Simulation summary

ScTaRh₆ [Fm-3m, #225] | DFT (r2SCAN) | volume: 15 Å³ per atom
Ca2Pd5Au4 [Fmmm] | DFT (r2SCAN) | interband ε2 (3 eV): 8.8 | interband ε2 (5 eV): 5.0
Sr₃Ga₂O₆ [I4/mmm, #139] | DFT (r2SCAN) | shear modulus: 61.3 GPa | Young's modulus: 158 GPa | Poisson ratio: 0.29 | density: 5.53 g/cm³ | hydrostatic bulk modulus: 126 GPa | universal anisotropy index: 1.6
Li₂AgBi [F-43m, #216] | DFT (r2SCAN) | states at the Fermi level per eV per atom of its element (Ag 4d): 0.003 | states at the Fermi level per eV per atom of its element (Bi 6s): 0.00 | states at the Fermi level per eV per atom of its element (Bi 6p): 0.027
Ga3AlO6 [R-3] | DFT (r2SCAN) | field gradient Vzz (Al): 0.58 ×10²¹ V/m² | field gradient's asymmetry (Al): 0.00 | quadrupole coupling size (Al): 2.04 MHz | highest NQR line (Al): 0.613 MHz
Y₅Mg₄In [P4/mmm, #123] | DFT (r2SCAN) | volume: 27 Å³ per atom
Ir₃Zn₂Ga₂ [R-3m, #166] | DFT (r2SCAN) | colour CIELAB (L*): 84 | colour CIELAB (a*): -2 | colour CIELAB (b*): 9 | colour CIELAB (C*): 9
RaBiO(BO₃) [Pnma, #62] | DFT (r2SCAN) | volume: 16 Å³ per atom
SbP₂O₆F [C2/c, #15] | DFT (r2SCAN) | field gradient Vzz (Sb): -24.8 ×10²¹ V/m² | field gradient's asymmetry (Sb): 0.39 | quadrupole coupling size (Sb): 326 MHz | highest NQR line (Sb): 95.2 MHz | field gradient Vzz (P): -6.76 ×10²¹ V/m² | field gradient's asymmetry (P): 0.60
Pr₃Ni₂Ga₂ [Pbcm, #57] | DFT (r2SCAN) | energy of formation: -0.5 eV per atom
Pd2RuSe2 [Ibam] | DFT (r2SCAN) | mean Bader basin volume (Pd): 16.7 Å³ | mean Bader basin volume (Ru): 14.7 Å³ | mean Bader basin volume (Se): 18.4 Å³
Cu₁₂Mo₃O₁₆(SO₄)₅ [Pm, #6] | r²SCAN+U | electrons per atom (filled shells, Cu 3d): 9.2 | band centre from the valence band top (filled shells, Cu 3d): -3.26 eV | electrons per atom (filled shells, Mo 4d): 3.4 | band centre from the valence band top (filled shells, Mo 4d): -4.17 eV | electrons per atom (filled shells, S 3p): 1.2 | band centre from the valence band top (filled shells, S 3p): -6.77 eV